formula; space group; theory; result
RbTlFeCl₄; P1̄; r2SCAN+U+rVV10; "nearest neighbours (Fe–Cl) 2.28 Å; nearest neighbours (Tl–Cl) 3.16 Å; nearest neighbours (Rb–Cl) 3.21 Å"
La3Ga5HfO14; P321; DFT-r2SCAN; "nearest neighbours (Ga–O) 1.80 Å; nearest neighbours (Hf–O) 2.08 Å; nearest neighbours (La–O) 2.43 Å"
ZnAlB; P3̄m1; DFT-r2SCAN; "nearest neighbours (B–B) 1.72 Å; nearest neighbours (Al–B) 2.34 Å; nearest neighbours (Zn–Zn) 2.62 Å"
Li₂CrTiSe₄; P2/m; DFT-r2SCAN; "nearest neighbours (Cr–Se) 2.57 Å; nearest neighbours (Ti–Se) 2.61 Å; nearest neighbours (Li–Se) 2.72 Å"
Fe₄CuZn₅; P4/mmm; DFT-r2SCAN; "nearest neighbours (Cu–Cu) 2.55 Å; nearest neighbours (Fe–Fe) 2.55 Å; nearest neighbours (Zn–Zn) 2.55 Å"
Zr₃Rh₄Cu; Pmmm; DFT-r2SCAN; "nearest neighbours (Zr–Rh) 2.63 Å; nearest neighbours (Rh–Cu) 2.76 Å"
BaCuCo₂Cl₈; P1̄; r2SCAN+U+rVV10; "nearest neighbours (Co–Cl) 2.24 Å; nearest neighbours (Cu–Cl) 2.30 Å; nearest neighbours (Ba–Cl) 3.25 Å"
(SCl₃)(AsF₆); P2₁2₁2₁; r2SCAN+rVV10; "nearest neighbours (As–F) 1.73 Å; nearest neighbours (S–Cl) 1.98 Å"
BaPtAu₁₁; C2/m; DFT-r2SCAN; "nearest neighbours (Au–Au) 2.73 Å; nearest neighbours (Pt–Au) 2.80 Å; nearest neighbours (Ba–Au) 3.32 Å"
NH₄LuP₂O₇; P2₁/c; DFT-r2SCAN; "nearest neighbours (N–H) 1.02 Å; nearest neighbours (P–O) 1.50 Å; nearest neighbours (Lu–O) 2.15 Å"
CsLiThTe₃; Cmcm; r2SCAN+rVV10; "nearest neighbours (Li–Te) 2.77 Å; nearest neighbours (Th–Te) 3.12 Å; nearest neighbours (Cs–Te) 3.81 Å"
RbLa₂AgTe₄; Cmcm; r2SCAN+rVV10; "nearest neighbours (Ag–Te) 2.80 Å; nearest neighbours (La–Te) 3.19 Å; nearest neighbours (Rb–Te) 3.55 Å"